Compound; Space group; Theory; Result
TmPb2SbO6; C2/c; r²SCAN; "average net Bader charge per Pb atom 1.38 e; average net Bader charge per Tm atom 2.22 e; average net Bader charge per Sb atom 3.07 e; average net Bader charge per O atom -1.34 e"
ZnFe3Nb2; P63/mmc; r²SCAN; "average net Bader charge per Nb atom 0.80 e; average net Bader charge per Fe atom -0.39 e; average net Bader charge per Zn atom -0.44 e"
In2Mg3F8; C2/m; r2SCAN+rVV10; "average net Bader charge per Mg atom 1.79 e; average net Bader charge per In atom 0.89 e; average net Bader charge per F atom -0.89 e"
AlBiS3; P21/c; r2SCAN+rVV10; "average net Bader charge per Bi atom 1.38 e; average net Bader charge per Al atom 2.35 e; average net Bader charge per S atom -1.24 e"
Ba7InBi2O2; I4/mmm; r2SCAN+rVV10; "average net Bader charge per Ba atom 1.24 e; average net Bader charge per In atom -1.98 e; average net Bader charge per Bi atom -1.86 e; average net Bader charge per O atom -1.49 e"
In2Ca3Br8; C2/m; r2SCAN+rVV10; "average net Bader charge per Ca atom 1.56 e; average net Bader charge per In atom 0.77 e; average net Bader charge per Br atom -0.78 e"
Y16Mg3Pd4Al; R3m; r²SCAN; "average net Bader charge per Y atom 1.02 e; average net Bader charge per Mg atom -0.83 e; average net Bader charge per Pd atom -2.63 e; average net Bader charge per Al atom -2.70 e"
LiBaSbSe3; Pbam; r2SCAN+rVV10; "average net Bader charge per Li atom 0.88 e; average net Bader charge per Ba atom 1.48 e; average net Bader charge per Sb atom 0.89 e; average net Bader charge per Se atom -1.08 e"
MoW3Cu4O16; P1; r2SCAN+U; "average net Bader charge per Cu atom 1.33 e; average net Bader charge per W atom 3.17 e; average net Bader charge per Mo atom 2.88 e; average net Bader charge per O atom -1.11 e"
NiAgSe3; C2/m; r²SCAN; "average net Bader charge per Ag atom 0.33 e; average net Bader charge per Ni atom 0.54 e; average net Bader charge per Se atom -0.29 e"
Au13Cu2; P-1; r²SCAN; "average net Bader charge per Cu atom 0.44 e; average net Bader charge per Au atom -0.07 e"
Ga2RaSe4; Cccm; r2SCAN+rVV10; "average net Bader charge per Ra atom 1.54 e; average net Bader charge per Ga atom 1.08 e; average net Bader charge per Se atom -0.93 e"
BaH6F8; P-62c; r²SCAN; "average net Bader charge per Ba atom 1.80 e; average net Bader charge per H atom 0.75 e; average net Bader charge per F atom -0.79 e"
wurtzite InSb; P63mc; r2SCAN+rVV10; "average net Bader charge per In atom 0.54 e; average net Bader charge per Sb atom -0.54 e"
C2H7IN6; Pna21; r2SCAN+rVV10; "average net Bader charge per C atom 1.02 e; average net Bader charge per H atom 0.31 e; average net Bader charge per N atom -0.58 e; average net Bader charge per I atom -0.70 e"
InAgCs2At6; Fm-3m; r2SCAN+rVV10; "average net Bader charge per Cs atom 0.84 e; average net Bader charge per Ag atom 0.30 e; average net Bader charge per In atom 0.95 e; average net Bader charge per At atom -0.49 e"
SrAl2O7B2; R-3c; r²SCAN; "average net Bader charge per Sr atom 1.69 e; average net Bader charge per Al atom 2.58 e; average net Bader charge per B atom 2.43 e; average net Bader charge per O atom -1.67 e"
Y3Ni7Si4; C2/m; r²SCAN; "average net Bader charge per Y atom 1.68 e; average net Bader charge per Ni atom -0.53 e; average net Bader charge per Si atom -0.33 e"
SnPbLi2Cl6; R3; r2SCAN+rVV10; "average net Bader charge per Li atom 0.91 e; average net Bader charge per Pb atom 1.35 e; average net Bader charge per Sn atom 1.35 e; average net Bader charge per Cl atom -0.75 e"
AlAu4AgSc2; R-3m; r²SCAN; "average net Bader charge per Sc atom 1.68 e; average net Bader charge per Ag atom -0.08 e; average net Bader charge per Au atom -1.23 e; average net Bader charge per Al atom 1.63 e"
Sc2NS; P63/mmc; r²SCAN; "average net Bader charge per Sc atom 1.72 e; average net Bader charge per N atom -2.00 e; average net Bader charge per S atom -1.44 e"
Pd3SrB; I4mm; r²SCAN; "average net Bader charge per Sr atom 1.36 e; average net Bader charge per Pd atom -0.46 e; average net Bader charge per B atom 0.01 e"
MgMn3Pd12; P4/mmm; r²SCAN; "average net Bader charge per Mg atom 1.62 e; average net Bader charge per Mn atom 0.97 e; average net Bader charge per Pd atom -0.38 e"
Tb3Si2O6Cl5; C2/m; r²SCAN; "average net Bader charge per Tb atom 2.23 e; average net Bader charge per Si atom 3.34 e; average net Bader charge per O atom -1.61 e; average net Bader charge per Cl atom -0.74 e"